With HSEsol, we obtain for a (100) slab of PaSb2 (roughly 9 Å in thickness, outermost Sb sites occupied by P) a valence band maximum below the vacuum level of 4.5 eV.

Calculations on an isolated sheet of monoclinic GaIn5Se6 [#8] (1 monolayer) with HSE06@PBE (remark: doubtful) yield a valence band maximum below the vacuum level of 6.3 eV.

With PBEsol, we obtain for a (010) slab of RuTe2 (roughly 13 Å in thickness, outermost Te sites occupied by Se) a valence band maximum below the vacuum level of 4.9 eV.

With LDA, we obtain for a cotunnite F2Sr(010) slab (7.5 Å thick) a valence band maximum below the vacuum level of 7.6 eV. Experimentally, F2Sr (Fm-3m) has an ionisation energy of 10.96 eV (printed as work function, counted from valence band top).

With PBEsol, we obtain for an isolated sheet of orthorhombic O4Sn3Zn [#25] (2 layers thick) (remark: doubtful) a valence band maximum below the vacuum level of 4.7 eV.

With HSE06, we obtain for an anticotunnite Na2S(010) slab (4.3 Å thick) a valence band maximum below the vacuum level of 3.8 eV.

With HSE06, we obtain for a sheet of MoSSe (remark: doubtful) a valence band maximum below the vacuum level of 6.4 eV.

Calculations on a trirutile Bi2MgO6(100) slab (7.3 Å thick) with LAK yield a valence band maximum below the vacuum level of 8.2 eV.